Simulation summary

formula, symmetry, theory, result
rhombohedral Sc2SnI2, "R-3m, #166", r2SCAN+rVV10, "Λ50 at 300 K (phonon BTE, r2SCAN) 33.1 nm; four-phonon contribution to the total scattering rate of heat-carrying phonons at 300 K (BTE, r2SCAN) 8.5 %"
K4IrO4, C2/m, r²SCAN, "Λ50 at 300 K (phonon BTE, r2SCAN) 9.0 nm; four-phonon contribution to the total scattering rate of heat-carrying phonons at 300 K (BTE, r2SCAN) 15.5 %"
trigonal ZrTeSe, "P3m1, #156", r2SCAN+rVV10, "Λ50 at 300 K (phonon BTE, r2SCAN) 53.7 nm; four-phonon contribution to the total scattering rate of heat-carrying phonons at 300 K (BTE, r2SCAN) 5.3 %"
Sc2InO, Cmcm, r²SCAN, "Λ50 at 300 K (phonon BTE, r2SCAN) 25.5 nm; four-phonon contribution to the total scattering rate of heat-carrying phonons at 300 K (BTE, r2SCAN) 11.1 %"
tetragonal Y2MnO4(AsO4), "I-4m2, #119", r²SCAN, "Λ50 at 300 K (phonon BTE, r2SCAN) 34.5 nm; four-phonon contribution to the total scattering rate of heat-carrying phonons at 300 K (BTE, r2SCAN) 6.9 %"
tetragonal Ag2HgSnTe4, "I-42m, #121", r2SCAN+rVV10, "Λ50 at 300 K (phonon BTE, r2SCAN) 26.8 nm; four-phonon contribution to the total scattering rate of heat-carrying phonons at 300 K (BTE, r2SCAN) 40.6 %; relative increase in κph at T = 300 K with all elements monoisotopic (r²SCAN including dispersion forces) 0.28 %"
rhombohedral Y5BiP4, "R-3m, #166", r2SCAN+rVV10, "Λ50 at 300 K (phonon BTE, r2SCAN) 30.0 nm; four-phonon contribution to the total scattering rate of heat-carrying phonons at 300 K (BTE, r2SCAN) 5.2 %"
orthorhombic Pr4Mg5Ge6, "Cmc2_1, #36", r²SCAN, "Λ50 at 300 K (phonon BTE, r2SCAN) 59.7 nm; four-phonon contribution to the total scattering rate of heat-carrying phonons at 300 K (BTE, r2SCAN) 3.6 %"
AgCuZnGeTe4, I-4, r²SCAN, "Λ50 at 300 K (phonon BTE, r2SCAN) 88.9 nm; four-phonon contribution to the total scattering rate of heat-carrying phonons at 300 K (BTE, r2SCAN) 17.2 %"
rhombohedral CuGeAsTe, "R3m, #160", r²SCAN, "Λ50 at 300 K (phonon BTE, r2SCAN) 66.0 nm; r2SCAN four-phonon scattering fraction for heat-carrying modes at 300 K 11.5 %"
orthorhombic Sn(PO4)F, "Pnma, #62", r²SCAN, "Λ50 at 300 K (phonon BTE, r2SCAN) 20.0 nm; Tr(κL)/3 of the isotopically pure material at 300 K (BTE, r2SCAN functional) 4.00 W/mK; four-phonon contribution to the total scattering rate of heat-carrying phonons at 300 K (BTE, r2SCAN) 26.0 %"
MgMnTe2, P-4m2, r2SCAN+rVV10, "Λ50 at 300 K (phonon BTE, r2SCAN) 232.0 nm; four-phonon contribution to the total scattering rate of heat-carrying phonons at 300 K (BTE, r2SCAN) 31.0 %"
orthorhombic Bi2Se2S, "Pnma, #62", r2SCAN+rVV10, "Λ50 at 300 K (phonon BTE, r2SCAN) 13.3 nm; Tr(κL)/3 of the isotopically pure material at 300 K (BTE, r2SCAN functional) 0.99 W/mK; four-phonon contribution to the total scattering rate of heat-carrying phonons at 300 K (BTE, r2SCAN) 8.6 %; r2SCAN Boltzmann-transport lattice thermal conductivity κl along the best-conducting direction at 300 K 1.61 W/mK"
orthorhombic HoCrO3, "Pnma, #62", r²SCAN, "Λ50 at 300 K (phonon BTE, r2SCAN) 93.4 nm; four-phonon contribution to the total scattering rate of heat-carrying phonons at 300 K (BTE, r2SCAN) 8.2 %"
monoclinic Hg2Ge2AsP3, "C2, #5", r²SCAN, "Λ50 at 300 K (phonon BTE, r2SCAN) 54.8 nm; four-phonon contribution to the total scattering rate of heat-carrying phonons at 300 K (BTE, r2SCAN) 20.6 %"
monoclinic Cu2HgSnTe3Se, "Cm, #8", r²SCAN, "Λ50 at 300 K (phonon BTE, r2SCAN) 90.3 nm; four-phonon contribution to the total scattering rate of heat-carrying phonons at 300 K (BTE, r2SCAN) 19.0 %"
cuspidine-type Gd4Ga2O9, -, r²SCAN, "Λ50 at 300 K (phonon BTE, r2SCAN) 54.2 nm; four-phonon contribution to the total scattering rate of heat-carrying phonons at 300 K (BTE, r2SCAN) 7.0 %"
tetragonal La2GeS, "I4_1/amd, #141", r²SCAN, "Λ50 at 300 K (phonon BTE, r2SCAN) 58.6 nm; four-phonon contribution to the total scattering rate of heat-carrying phonons at 300 K (BTE, r2SCAN) 5.8 %"
Gd7Pt2Te2, Imm2, r²SCAN, "Λ50 at 300 K (phonon BTE, r2SCAN) 15.3 nm; four-phonon contribution to the total scattering rate of heat-carrying phonons at 300 K (BTE, r2SCAN) 13.6 %"
monoclinic SmGd3Al4O12, "Pm, #6", r²SCAN, "Λ50 at 300 K (phonon BTE, r2SCAN) 97.6 nm; four-phonon contribution to the total scattering rate of heat-carrying phonons at 300 K (BTE, r2SCAN) 4.3 %"
rhombohedral PbSnO3, "R-3, #148", r2SCAN+rVV10, "Λ50 at 300 K (phonon BTE, r2SCAN) 115.1 nm; Tr(κL)/3 of the isotopically pure material at 300 K (BTE, r2SCAN functional) 8.70 W/mK; four-phonon contribution to the total scattering rate of heat-carrying phonons at 300 K (BTE, r2SCAN) 6.7 %"
orthorhombic NdScTe3, "Cmcm, #63", r2SCAN+rVV10, "Λ50 at 300 K (phonon BTE, r2SCAN) 10.5 nm; four-phonon contribution to the total scattering rate of heat-carrying phonons at 300 K (BTE, r2SCAN) 10.9 %"
orthorhombic MgScCrS4, "Imma, #74", r²SCAN, "Λ50 at 300 K (phonon BTE, r2SCAN) 135.3 nm; r2SCAN four-phonon scattering fraction for heat-carrying modes at 300 K 5.6 %"
SrGd2O4, Pnma, r²SCAN, "Λ50 at 300 K (phonon BTE, r2SCAN) 17.4 nm; four-phonon contribution to the total scattering rate of heat-carrying phonons at 300 K (BTE, r2SCAN) 14.3 %"